DFT results

1. Ti solutes at the symmetric Σ11 (332)[11̄0] tilt boundary in fcc Cu, boundary loaded with 0.83 solute atoms per nm²: PBEsol (remark: the same calculation in r2SCAN missed its lab check) solute segregation energy from its most stable site in bulk Cu to the most favourable segregation site (negative for exothermic segregation) -0.32 eV